{"compound": "triclinic Fe2Si8As3P5", "space_group": "P1", "system": "P1-ordered, unlike-pair fraction 42%", "method": "PET-OMat-S (machine-learned potential)", "energy relative to the P1 ordering with 58% unlike pairs [meV per atom]": -0.493}